r2SCAN+rVV10 predicts that the band of the Si-O stretch of O bonded to La and Si (one mode per cell) at the reacting site after the step La-O-H* + HfCl4 → La-O-HfCl3* + HCl (earlier: LaCp3 binds at O-H and loses Cp as CpH, then H2O replaces the grafted group's Cp with OH, releasing CpH (twice)) on hydroxylated α-cristobalite SiO2(101) (single silanols, 4.9 OH/nm²) (lateral cell size 1.6 nm²) (remark: not checked against measurements; the product may have lower forms) has an infrared intensity (per cell, field normal to the surface) of 39 km/mol.
RPBE//rev-vdW-DF2 predicts that the decomposition of surface-bound (CH3)2NNH2 to surface-bound CH3N(CH2)NH2 and H on Ru(0001) with 5.9 coadsorbed Cl atoms per nm² (simulation cell of 1.02 nm² in the surface plane) (remark: any barrier to entering the layer is left out) has an energy of the transition state relative to the gas-phase reactant of 0.72 eV.
HISS gives a Si-vacancy complex (Si_Ge–V_Ge) in diamond-cubic Ge in #227 (total magnetic moment 1 μB for q = -1 and 2 μB for q = -2) (remark: the spin is unsure; the pair isn't bound at some charges; from an extrapolated curve; such barriers missed their lab check, and real ones can be far lower) a classical capture barrier from the configuration-coordinate curves (electron capture at charge -1) of 0.40 eV.
HSE06 gives an Ag-for-Si substitution (Ag_Si) in zinc blende SiGe (an ordered alloy, charge -1, spin 1, about C3v symmetry, nucleus: Ge with 4 Si at 2.39 to 2.40 Å, 6.12 Å from the atom with the most spin, mean of 3 alike) (remark: the ground state is unsure; the isotropic part lacks core polarization) an isotropic ⁷³Ge hyperfine coupling a of -3.25 MHz and an axial ⁷³Ge hyperfine coupling b (A∥ = a + 2b) of -0.65 MHz.